DFT (r2SCAN) gives Ag2YLa2 (space group #127) a reflectance (450 nm) of 46 %, a reflectance (550 nm) of 59 %, a reflectance (633 nm) of 61 % and a reflectance (650 nm) of 62 %.